Simulation summary

Q: What does r²SCAN give for Ca2PtGa6 in P-3m1?
A: The incompressibility is 75 GPa.

Q: What does r²SCAN give for trigonal BaAgInF₆ in P312?
A: The incompressibility is 50 GPa.

Q: What does r²SCAN+rVV10 give for VP2S6 in P1?
A: The incompressibility is 26 GPa.

Q: What does r²SCAN give for tetragonal Zr₂TiAl in P4/mmm?
A: The incompressibility is 95 GPa.

Q: What does r²SCAN give for tetragonal Co₂AuAl₃ in P4/mmm?
A: The incompressibility is 165 GPa.

Q: What does r²SCAN give for orthorhombic W₃CrB₄ in Amm2?
A: The incompressibility is 322 GPa.

Task: estimate the r²SCAN result for V6CrGe in Pm-3.
Answer: incompressibility 179 GPa

Task: estimate the r²SCAN result for tetragonal Zr₄NiP in P4/mcc.
Answer: incompressibility 131 GPa

Task: estimate the r²SCAN result for tetragonal ScCo₂RhB in P4/mmm.
Answer: incompressibility 174 GPa

Task: estimate the r²SCAN result for tetragonal Sc₂Rh₅ZnB₂ in P4/mbm.
Answer: incompressibility 205 GPa

Q: What does r²SCAN give for tetragonal Zr₈Mn in I4/mmm?
A: The incompressibility is 87 GPa.

Q: What does r²SCAN give for trigonal Ta₄Au₂CN in P3̄m1?
A: The incompressibility is 236 GPa.